Calculated properties

- YAl3N4 (Cm), Rh on Al's site, an ordered alloy, on the 2a site with 4 N neighbours at a mean 1.95 Å: DD-RSH-CAM (remark: less sure for a partly filled d or f shell) charge-state transition level (2+/1+) referenced to the VBM 1.12 eV, charge-state transition level (2+/1+) under the CBM 3.14 eV, charge-state transition level (1+/0) referenced to the VBM 1.49 eV, charge-state transition level (1+/0) under the CBM 2.77 eV, charge-state transition level (0/1-) referenced to the VBM 2.30 eV, charge-state transition level (0/1-) under the CBM 1.96 eV
- polar orthorhombic ZrO2, Nb_Zr center: DD-RSH-CAM (remark: less sure for a partly filled d or f shell; the carriers may be the host's own; a charge may not be stable; this method missed its lab check) charge-state transition level (1-/4-) referenced to the VBM 5.90 eV, charge-state transition level (1-/4-) under the CBM 0.58 eV
- HfZrO4 (Pc), interstitial N, net spin 0 μB at charge +5 and 1 μB at charge +4, in a metastable form at charge +5: HSE06 (remark: one charge is never the lowest (negative U); an unsure charge correction; a lower structure may be missing; the host itself traps this carrier about as well) charge-state transition level (5+/4+) referenced to the VBM 0.29 eV, charge-state transition level (5+/4+) under the CBM 5.33 eV
- wurtzite AlN, V_N–V_Al, net spin 0 μB at charge +2 and 1 μB at charge +1: HISS (remark: the spin is unsure; may be a broken-symmetry spin state; this method missed its lab check) charge-state transition level (2+/1+) referenced to the VBM 1.71 eV, charge-state transition level (2+/1+) under the CBM 4.91 eV
- ordered Ga0.75Al0.25P (#215), Na_Ga center, an ordered alloy: DD-RSH-CAM charge-state transition level (0/1-) referenced to the VBM 0.55 eV, charge-state transition level (0/1-) under the CBM 1.83 eV, charge-state transition level (1-/2-) referenced to the VBM 0.87 eV, charge-state transition level (1-/2-) under the CBM 1.51 eV
- hexagonal InN, Rh_In center: HSE06 + a hydrogenic model with r²SCAN's band mass (remark: an unsure finite-size correction; less sure for a partly filled d or f shell; this method missed its lab check) charge-state transition level (2+/1+) referenced to the VBM 0.66 eV, charge-state transition level (2+/1+) under the CBM 0.02 eV, charge-state transition level (1+/0) referenced to the VBM 0.68 eV, charge-state transition level (1+/0) under the CBM 0.00 eV
- rhombohedral Bi2Te3 (R-3m), Nb on Bi's site: r²SCAN+rVV10 with HSE06 band edges (remark: spin-orbit coupling matters here, and is left out; less sure for a partly filled d or f shell; a charge may not be stable; this method missed its lab check) charge-state transition level (2+/1+) referenced to the VBM 0.35 eV, charge-state transition level (2+/1+) under the CBM 0.50 eV, charge-state transition level (1+/0) referenced to the VBM 0.48 eV, charge-state transition level (1+/0) under the CBM 0.36 eV, charge-state transition level (0/1-) referenced to the VBM 0.79 eV, charge-state transition level (0/1-) under the CBM 0.06 eV
- ordered Ga0.5Al0.5Sb (#115), Ag_i center, an ordered alloy: r²SCAN+rVV10 with HSE06 band edges (remark: a lower state may be missing; the guest may have taken a host atom's site; spin-orbit coupling matters here, and is left out; less sure for a partly filled d or f shell) charge-state transition level (1+/1-) referenced to the VBM 0.92 eV, charge-state transition level (1+/1-) under the CBM 0.17 eV
- rhombohedral YOF (#166), Se_F center: G0W0@r²SCAN + r²SCAN relaxation energies (remark: an unsure finite-size correction; the host's gap may be too narrow; not converged with the cell's size; not checked against measurements) charge-state transition level (5+/3+) referenced to the VBM 2.04 eV, charge-state transition level (3+/1+) referenced to the VBM 2.13 eV
- diamond-cubic Ge (Fd-3m), Au on Ge's site, in its lowest form at each charge: DD-r²SCAN (remark: the spin is unsure) charge-state transition level (0/1-) referenced to the VBM 0.25 eV, shift per unit pressure of the (0/-1) defect level measured from the valence band edge, E_T − E_V -3 meV/GPa, d(E_C − E_T)/dp, 0/-1 level 52 meV/GPa [measured: Ge (Fd-3m): defect level above the valence band 0.15 eV (for Au, acceptor)]
- monoclinic Ga2O3, Na_Ga center, on the Ga site with 6 O neighbours at a mean 2.00 Å, net spin 1 μB at charge -1 and 0 μB at charge -2: DD-r²SCAN charge-state transition level (1-/2-) referenced to the VBM 2.24 eV, charge-state transition level (1-/2-) under the CBM 3.31 eV
- wurtzite ZnO (#186), Li_Zn–Ag_Zn, in its lowest form at each charge: DD-r²SCAN (remark: the pair may not be bound; not checked against measurements) charge-state transition level (1-/2-) referenced to the VBM 2.16 eV, shift per unit pressure of the (-1/-2) defect level measured from the valence band edge, E_T − E_V 8 meV/GPa, d(E_C − E_T)/dp, -1/-2 level 7 meV/GPa
- interstitial O in amorphous In-Ga oxide (In:Ga = 1:5), at a site where it rests at charge 0 as a peroxide ion, with O bonded to Ga at 2.00 Å, Ga at 2.02 Å, and O bonded to Ga at 1.86 Å, In at 2.52 Å: r²SCAN (remark: a learned potential made the glass; not checked against measurements, and a related check on crystals missed; a single hole may be bound too weakly; one site in one model; includes a lasting rearrangement of the glass) charge-state transition level (1-/2-) referenced to the VBM 0.63 eV
- substitutional carbon on the sulfur sublattice of an unsupported 2H-MoS2 monolayer at 4% tensile biaxial strain: HSE06 (remark: such values missed their lab check) charge-state transition level (0/1-) referenced to the VBM 1.44 eV, charge-state transition level (0/1-) under the CBM -0.16 eV, charge-state transition energy E(0/-1) on the absolute vacuum scale -4.71 eV
- α-quartz GeO2 (#152), Y_Ge–Al_Ge, in its lowest form at each charge: DD-r²SCAN (remark: the pair may not be bound; not checked against measurements) charge-state transition level (1-/2-) referenced to the VBM 4.70 eV, shift per unit pressure of the (-1/-2) defect level measured from the valence band edge, E_T − E_V -36 meV/GPa, d(E_C − E_T)/dp, -1/-2 level 84 meV/GPa
- alpha-Bi2Se3, N_Se center, on the 6c site with 3 Bi neighbours at a mean 2.85 Å: HSE06 (remark: spin-orbit coupling matters here, and is left out; a charge may not be stable; an unsure finite-size correction; this method missed its lab check) charge-state transition level (5+/1-) referenced to the VBM 0.07 eV, charge-state transition level (5+/1-) under the CBM 0.77 eV
- c-BN, Mn_B center, net spin 3 μB at charge +1 and 4 μB at charge 0, in a metastable form at charge +1: DD-r²SCAN charge-state transition level (1+/0) referenced to the VBM 1.87 eV, charge-state transition level (1+/0) under the CBM 4.81 eV
- c-In2O3, O_i–Mo_In, in its lowest form at each charge: r²SCAN (remark: one charge would lose its carrier to a band; not checked against measurements) charge-state transition level (1+/0) referenced to the VBM 1.81 eV, shift per unit pressure of the (+1/0) defect level measured from the valence band edge, E_T − E_V -2 meV/GPa, d(E_C − E_T)/dp, +1/0 level 36 meV/GPa
- C (#227), Zn_C center, net spin 1 μB at charge -1 and 0 μB at charge -2: r²SCAN (remark: this method missed its lab check) charge-state transition level (1-/2-) referenced to the VBM 2.59 eV, charge-state transition level (1-/2-) under the CBM 1.77 eV
- same-plane nearest-neighbor selenium vacancy pair in an isolated 2H-MoSe2 monolayer: HSE06 (remark: such values missed their lab check) charge-state transition level (1+/0) referenced to the VBM -0.23 eV
- ordered Ga0.125Al0.875N (#8), Ag_Ga center, an ordered alloy: DD-RSH-CAM (remark: less sure for a partly filled d or f shell) charge-state transition level (4+/1+) referenced to the VBM 0.31 eV, charge-state transition level (4+/1+) under the CBM 5.67 eV, charge-state transition level (1+/0) referenced to the VBM 1.58 eV, charge-state transition level (1+/0) under the CBM 4.41 eV, charge-state transition level (0/1-) referenced to the VBM 2.30 eV, charge-state transition level (0/1-) under the CBM 3.69 eV
- YAG (Y3Al5O12) (#230), Rh_Y center: r²SCAN with HSE06 band edges (remark: less sure for a partly filled d or f shell; the host's gap may be too narrow) charge-state transition level (1-/2-) referenced to the VBM 4.69 eV, charge-state transition level (1-/2-) under the CBM 1.56 eV
- ferroelectric LiTaO3, Pd_Ta center: HSE06 (remark: less sure for a partly filled d or f shell; an unsure finite-size correction; a charge may not be stable; the host's gap is unsure) charge-state transition level (4-/5-) referenced to the VBM 4.88 eV, charge-state transition level (4-/5-) under the CBM 0.55 eV
- ordered Sc0.125Al0.875N (#8), K_Sc center, an ordered alloy: r²SCAN with HSE06 band edges + a polaron self-interaction correction (remark: the host's gap may be too narrow) charge-state transition level (1-/2-) referenced to the VBM 2.79 eV, charge-state transition level (1-/2-) under the CBM 2.56 eV